Simulation summary

Within r2SCAN shifted to the HSE06 gap, Na₄SiS₄ (P-42₁c, no. 114) is found to have an energy at which direct absorption first reaches 1 per micrometre of 4.55 eV, a calculated absorption onset relative to the band gap of 0.63 eV, an energy at which direct absorption first reaches 10 per micrometre of 4.96 eV, a coefficient of direct absorption for 589 nm light of 0.00 per μm and an ideal solar cell efficiency η (thickness L = 0.5 μm, direct absorption) of 0.0 %. Within r2SCAN+rVV10 shifted to the HSE06 gap, RbBeP (C2/m, no. 12) is found to have an energy at which direct absorption first reaches 1 per micrometre of 3.05 eV, a calculated absorption onset relative to the band gap of 0.34 eV, an energy at which direct absorption first reaches 10 per micrometre of 3.10 eV, a coefficient of direct absorption for 589 nm light of 0.00 per μm and an ideal solar cell efficiency η (thickness L = 0.5 μm, direct absorption) of 4.6 %. Na₃PaO₄ (Cmmm, no. 65) was studied in r2SCAN shifted to the HSE06 gap, where its energy at which direct absorption first reaches 1 per micrometre equals 5.61 eV, its calculated absorption onset relative to the band gap equals 0.62 eV, its energy at which direct absorption first reaches 10 per micrometre equals 6.25 eV, its coefficient of direct absorption for 589 nm light equals 0.00 per μm and its ideal solar cell efficiency η (thickness L = 0.5 μm, direct absorption) equals 0.0 %. Within r2SCAN+rVV10 shifted to the HSE06 gap, Cs₄PuCl₇ (C2/m, no. 12) is found to have an energy at which direct absorption first reaches 1 per micrometre of 3.99 eV, a calculated absorption onset relative to the band gap of 0.49 eV, an energy at which direct absorption first reaches 10 per micrometre of 6.49 eV, a coefficient of direct absorption for 589 nm light of 0.00 per μm and an ideal solar cell efficiency η (thickness L = 0.5 μm, direct absorption) of 0.0 %. Tl₃PO₄ (P6₃, no. 173) was studied in r2SCAN shifted to the HSE06 gap, where its energy at which direct absorption first reaches 1 per micrometre equals 3.99 eV, its calculated absorption onset relative to the band gap equals 0.55 eV, its energy at which direct absorption first reaches 10 per micrometre equals 4.13 eV, its coefficient of direct absorption for 589 nm light equals 0.00 per μm and its ideal solar cell efficiency η (thickness L = 0.5 μm, direct absorption) equals 0.0 %. Sr₃CdO₄ (Cmmm, no. 65) was studied in r2SCAN shifted to the HSE06 gap, where its energy at which direct absorption first reaches 1 per micrometre equals 3.82 eV, its calculated absorption onset relative to the band gap equals 0.27 eV, its energy at which direct absorption first reaches 10 per micrometre equals 4.55 eV, its coefficient of direct absorption for 589 nm light equals 0.00 per μm and its ideal solar cell efficiency η (thickness L = 0.5 μm, direct absorption) equals 0.3 %. C₇H₁₃N₅ (P-1, no. 2) was studied in r2SCAN+rVV10 shifted to the HSE06 gap, where its energy at which direct absorption first reaches 1 per micrometre equals 7.00 eV, its calculated absorption onset relative to the band gap equals 0.10 eV, its energy at which direct absorption first reaches 10 per micrometre equals 7.10 eV, its coefficient of direct absorption for 589 nm light equals 0.00 per μm and its ideal solar cell efficiency η (thickness L = 0.5 μm, direct absorption) equals 0.0 %. NaAcBe₂H₈ (P-3, no. 147) was studied in r2SCAN shifted to the HSE06 gap, where its energy at which direct absorption first reaches 1 per micrometre equals 5.01 eV, its calculated absorption onset relative to the band gap equals 0.04 eV, its energy at which direct absorption first reaches 10 per micrometre equals 5.19 eV, its coefficient of direct absorption for 589 nm light equals 0.00 per μm and its ideal solar cell efficiency η (thickness L = 0.5 μm, direct absorption) equals 0.0 %. Within r2SCAN shifted to the HSE06 gap, LiTaO₃ (Pnma, no. 62) is found to have an energy at which direct absorption first reaches 1 per micrometre of 4.85 eV, a calculated absorption onset relative to the band gap of 0.08 eV, an energy at which direct absorption first reaches 10 per micrometre of 4.98 eV, a coefficient of direct absorption for 589 nm light of 0.00 per μm and an ideal solar cell efficiency η (thickness L = 0.5 μm, direct absorption) of 0.0 %. Within r2SCAN+U+rVV10 shifted to the HSE06 gap, SrMnSnBr₆ (P-31c, no. 163) is found to have an energy at which direct absorption first reaches 1 per micrometre of 3.56 eV, a calculated absorption onset relative to the band gap of 0.05 eV, an energy at which direct absorption first reaches 10 per micrometre of 3.82 eV, a coefficient of direct absorption for 589 nm light of 0.00 per μm and an ideal solar cell efficiency η (thickness L = 0.5 μm, direct absorption) of 1.0 %. BaCuPS4 (I-4) was studied in r2SCAN+rVV10 shifted to the HSE06 gap, where its energy at which direct absorption first reaches 1 per micrometre equals 3.26 eV, its calculated absorption onset relative to the band gap equals 0.11 eV, its energy at which direct absorption first reaches 10 per micrometre equals 3.49 eV, its coefficient of direct absorption for 589 nm light equals 0.00 per μm and its ideal solar cell efficiency η (thickness L = 0.5 μm, direct absorption) equals 2.4 %. Li₂SrPbBr₆ (R3, no. 146) was studied in r2SCAN shifted to the HSE06 gap + spin-orbit coupling, where its energy at which direct absorption first reaches 1 per micrometre equals 3.90 eV, its calculated absorption onset relative to the band gap equals 0.14 eV, its energy at which direct absorption first reaches 10 per micrometre equals 3.94 eV, its coefficient of direct absorption for 589 nm light equals 0.00 per μm and its ideal solar cell efficiency η (thickness L = 0.5 μm, direct absorption) equals 0.1 %. Within r2SCAN+U shifted to the HSE06 gap, InUCl₅ (C2/c, no. 15) is found to have an energy at which direct absorption first reaches 1 per micrometre of 3.28 eV, a calculated absorption onset relative to the band gap of 0.34 eV, an energy at which direct absorption first reaches 10 per micrometre of 3.70 eV, a coefficient of direct absorption for 589 nm light of 0.00 per μm and an ideal solar cell efficiency η (thickness L = 0.5 μm, direct absorption) of 2.9 %. Zn₂Al₂S₅ (P2₁, no. 4) was studied in r2SCAN shifted to the HSE06 gap, where its energy at which direct absorption first reaches 1 per micrometre equals 4.37 eV, its calculated absorption onset relative to the band gap equals 0.10 eV, its energy at which direct absorption first reaches 10 per micrometre equals 4.91 eV, its coefficient of direct absorption for 589 nm light equals 0.00 per μm and its ideal solar cell efficiency η (thickness L = 0.5 μm, direct absorption) equals 0.0 %. Within r2SCAN shifted to the HSE06 gap, AgBi₂NbO₆ (P2₁/c, no. 14) is found to have an energy at which direct absorption first reaches 1 per micrometre of 3.68 eV, a calculated absorption onset relative to the band gap of 0.60 eV, an energy at which direct absorption first reaches 10 per micrometre of 3.89 eV, a coefficient of direct absorption for 589 nm light of 0.00 per μm and an ideal solar cell efficiency η (thickness L = 0.5 μm, direct absorption) of 0.6 %. Within r2SCAN shifted to the HSE06 gap + spin-orbit coupling, Sr₂BiNbO₆ (P4mm, no. 99) is found to have an energy at which direct absorption first reaches 1 per micrometre of 2.75 eV, a calculated absorption onset relative to the band gap of 0.17 eV, an energy at which direct absorption first reaches 10 per micrometre of 2.96 eV, a coefficient of direct absorption for 589 nm light of 0.00 per μm and an ideal solar cell efficiency η (thickness L = 0.5 μm, direct absorption) of 7.2 %. CsSb(PO₄)₂ (P-3, no. 147) was studied in r2SCAN shifted to the HSE06 gap, where its energy at which direct absorption first reaches 1 per micrometre equals 5.56 eV, its calculated absorption onset relative to the band gap equals 0.32 eV, its energy at which direct absorption first reaches 10 per micrometre equals 5.87 eV, its coefficient of direct absorption for 589 nm light equals 0.00 per μm and its ideal solar cell efficiency η (thickness L = 0.5 μm, direct absorption) equals 0.0 %. Within r2SCAN+rVV10 shifted to the HSE06 gap, ZnAu2(CN)8·8H2O (P-1) is found to have an energy at which direct absorption first reaches 1 per micrometre of 6.04 eV, a calculated absorption onset relative to the band gap of 0.49 eV, an energy at which direct absorption first reaches 10 per micrometre of 6.32 eV, a coefficient of direct absorption for 589 nm light of 0.00 per μm and an ideal solar cell efficiency η (thickness L = 0.5 μm, direct absorption) of 0.0 %. Within r2SCAN+rVV10 shifted to the HSE06 gap, C₂₄H₃₀N₆O₆S₄ (P-1, no. 2) is found to have an energy at which direct absorption first reaches 1 per micrometre of 3.59 eV, a calculated absorption onset relative to the band gap of 0.02 eV, an energy at which direct absorption first reaches 10 per micrometre of 3.59 eV, a coefficient of direct absorption for 589 nm light of 0.00 per μm and an ideal solar cell efficiency η (thickness L = 0.5 μm, direct absorption) of 0.8 %. Within r2SCAN+rVV10 shifted to the HSE06 gap, C₆H₁₄N₈NiO₂ (P2₁/c, no. 14) is found to have an energy at which direct absorption first reaches 1 per micrometre of 3.04 eV, a calculated absorption onset relative to the band gap of 0.16 eV, an energy at which direct absorption first reaches 10 per micrometre of 3.14 eV, a coefficient of direct absorption for 589 nm light of 0.00 per μm and an ideal solar cell efficiency η (thickness L = 0.5 μm, direct absorption) of 3.2 %. Within r2SCAN shifted to the HSE06 gap, Ba₃TeO₆ (R-3, no. 148) is found to have an energy at which direct absorption first reaches 1 per micrometre of 5.77 eV, a calculated absorption onset relative to the band gap of 0.57 eV, an energy at which direct absorption first reaches 10 per micrometre of 6.34 eV, a coefficient of direct absorption for 589 nm light of 0.00 per μm and an ideal solar cell efficiency η (thickness L = 0.5 μm, direct absorption) of 0.0 %. Cs₂Rb₃NpO₆ (C2/m, no. 12) was studied in r2SCAN shifted to the HSE06 gap, where its energy at which direct absorption first reaches 1 per micrometre equals 4.27 eV, its calculated absorption onset relative to the band gap equals 1.02 eV, its energy at which direct absorption first reaches 10 per micrometre equals 4.39 eV, its coefficient of direct absorption for 589 nm light equals 0.00 per μm and its ideal solar cell efficiency η (thickness L = 0.5 μm, direct absorption) equals 0.2 %. Within r2SCAN shifted to the HSE06 gap + spin-orbit coupling, Li₂UMo₂O₁₀ (P-1, no. 2) is found to have an energy at which direct absorption first reaches 1 per micrometre of 4.75 eV, a calculated absorption onset relative to the band gap of 0.44 eV, an energy at which direct absorption first reaches 10 per micrometre of 4.99 eV, a coefficient of direct absorption for 589 nm light of 0.00 per μm and an ideal solar cell efficiency η (thickness L = 0.5 μm, direct absorption) of 0.0 %. Within r2SCAN shifted to the HSE06 gap, NaYCdF6 (P3) is found to have an energy at which direct absorption first reaches 1 per micrometre of 7.79 eV, a calculated absorption onset relative to the band gap of 0.32 eV, an energy at which direct absorption first reaches 10 per micrometre of 8.14 eV, a coefficient of direct absorption for 589 nm light of 0.00 per μm and an ideal solar cell efficiency η (thickness L = 0.5 μm, direct absorption) of 0.0 %.